First-principles data

Na4BrCl3 (Pm-3m) by r2SCAN meta-GGA -> Br 4p orbital occupancy per atom 5.7, barycentre of the filled part of the Br 4p band referenced to the valence band edge E$_v$ -0.69 eV, Cl 3p orbital occupancy per atom 5.8, barycentre of the filled part of the Cl 3p band referenced to the valence band edge E$_v$ -0.88 eV
ScV$_5$Ru$_6$ (#65) by r2SCAN meta-GGA -> d$_{NN}$(V–Ru) 2.55 Å, d$_{NN}$(Sc–Ru) 2.67 Å
Nb$_2$CrIr$_9$ (#123) by r2SCAN meta-GGA -> average Nb Bader charge 1.67 e, average Cr Bader charge 1.16 e, average Ir Bader charge -0.50 e
Ti2Fe3Sb2 (R3m) by r2SCAN meta-GGA -> K$_0$ 86 GPa
Y$_{12}$Co$_6$Ge (#204) by r2SCAN meta-GGA -> average Bader volume per Y atom 19.8 Å^3, average Bader volume per Co atom 25.8 Å^3, average Bader volume per Ge atom 43.2 Å^3
Tb$_4$HfAl$_{15}$ (#166) by r2SCAN meta-GGA -> Tb 5d orbital occupancy per atom 2.8, normalized first moment of the occupied Tb 5d projected density of states about E$_F$ -2.58 eV, Hf 5d orbital occupancy per atom 3.3, normalized first moment of the occupied Hf 5d projected density of states about E$_F$ -2.53 eV, Al 3p orbital occupancy per atom 2.0, normalized first moment of the occupied Al 3p projected density of states about E$_F$ -3.45 eV
LiCa3RuO6 (R-3c) by r2SCAN meta-GGA -> splitting between the top valence band and the next same-spin band 0.00 eV
HfTiMoRh (#99) by r2SCAN meta-GGA -> real part of the dielectric function at 633 nm 0.06, imaginary permittivity ε″ at 633 nm 24
La$_2$VPt$_3$Ge$_4$ (#115) by r2SCAN meta-GGA -> largest magnetic moment from the spin density integrated over an atomic sphere 2.11 μ_B
DyGa$_2$ (#191) by r2SCAN meta-GGA -> formation energy from the elements -0.77 eV per atom
AgPt$_3$O$_6$ (#65) by r2SCAN meta-GGA -> magnetization 0.060 T, electron spin polarisation at ε$_F$ -38 %
YMg$_2$Sn (#123) by r2SCAN meta-GGA -> Y 4d orbital occupancy per atom 2.7, normalized first moment of the occupied Y 4d projected density of states about E$_F$ -1.88 eV, Sn 5s orbital occupancy per atom 1.5, normalized first moment of the occupied Sn 5s projected density of states about E$_F$ -7.75 eV, Sn 5p orbital occupancy per atom 3.6, normalized first moment of the occupied Sn 5p projected density of states about E$_F$ -2.61 eV
CsLi3Cl4 (Cmcm) by r2SCAN meta-GGA -> energy above the hull (EAH) 18 meV/atom, cohesive energy 3.43 eV per atom, mass per unit volume 2.66 g/cm3
Pd12Sn3Te (P4/mmm) by r2SCAN meta-GGA -> unscreened intraband plasma energy 2.94 eV, minimum principal-axis bare plasma energy ħω_p,min 2.27 eV, lowest-energy plasmon 21.05 eV, plasmonic figure of merit −ε′/ε″ at 633 nm 0.17, percentage of solar radiation absorbed by an opaque slab 36 %, visible transmittance T$_{vis}$ at a film thickness of 10 nm 16 %
Ir$_2$FeAl (#123) by r2SCAN meta-GGA -> d$_{NN}$(Ir–Al) 2.59 Å, d$_{NN}$(Ir–Fe) 2.59 Å
Rh3Zn2Ga (P-3m1) by r2SCAN meta-GGA -> mean imaginary part of the interband dielectric function from 800 to 2500 nm 14